Calculated properties

Crystal  Symmetry  System  experiment  Theory  Remark  Result
Y6ScInN8  C2/m, monoclinic  ε_[001] = -1.2%, uniaxial  -  LDA  -  calculated smallest direct gap 0.597 eV
GeTe  -  2D slab, +1% in-plane biaxial strain  -  rSCAN  -  ionization potential 4.5 eV
PbTiO3  P4mm, tetragonal  -  -  vdW-DF-C09  -  calculated smallest direct gap 1.835 eV
TaMoW2  Pmmm, orthorhombic  -  -  optB88-vdW  -  energy of formation -0.1 eV per atom
Ga4TeSeS2  P3m1, trigonal  -  -  PET-MAD-S 1.6+D3(BJ) (machine-learned potential)  -  lowest optical phonon at the zone centre (negative if imaginary) 21.06 cm⁻¹
VMoO5  -  2D slab, uniaxially strained in-plane by +1%, normal to a shortest lattice vector  -  PBEsol  -  mean distance to the nearest neighbour 1.714 Å; height between the outermost atoms 6.249 Å; shortest distance from Mo to its first shell of neighbours 1.774 Å; longest distance from Mo to its first shell of neighbours 1.775 Å; transverse strain in the plane -0.312 %
Zr5CP4  R-3m, rhombohedral  at a pressure of 6 GPa  -  LDA  -  calculated band gap 0.0 eV
In6P2NAs3  P31m, trigonal  -  -  PBE  doubtful  shear modulus (Hill average) 26.36 GPa; Young's modulus (Hill average) 68.78 GPa; elastic constant C11 94.23 GPa; elastic constant C12 46.74 GPa; elastic constant C13 32.13 GPa; elastic constant C33 117.9 GPa
Tl2Pb2CuO6  I4/mmm, tetragonal  -  -  PBE  -  volume 16 Å³ per atom
Sn3Ge2Si  Cm, monoclinic  ε_[100] = -3.6%, uniaxial  -  r2SCAN  -  density of states within about 0.2 eV of the Fermi level 0.049 states/eV per atom; energy relative to the unstrained cell 13.07 meV/atom; uniaxial stress, positive in tension -4.006 GPa
In2Ga6Se5S3  P3m1, trigonal  ε_[11-20] = +1.6%, uniaxial  -  PBE+D3(BJ)  -  hole mass (harmonic mean over directions) 0.236 m_e; energy relative to the unstrained cell 1.420 meV/atom; uniaxial stress, positive in tension 1.219 GPa
monoclinic ZrO2  P2_1/c, monoclinic  -  highest zone-centre phonon = 757 cm⁻¹ (monoclinic, highest Raman-active mode, Raman spectroscopy)  SevenNet-0 (machine-learned potential)  without LO-TO splitting  top optical phonon 689 cm⁻¹
triclinic NiV2O6  -  ε_[001] = -1%, uniaxial  -  PBEsol  -  net moment 0.2 μB per atom
WMoCo6  P-6m2, hexagonal  -  -  EAM (force field)  -  lowest optical phonon at the zone centre (negative if imaginary) -90.00 cm⁻¹
SnBeS2  P-6m2, hexagonal  -  -  PBE  -  mean electron mass 1.11 electron masses
CdHgSSe  Pmm2, orthorhombic  (001)-plane biaxial strain: +1.2%  -  r2SCAN  -  volume 28 Å³ per atom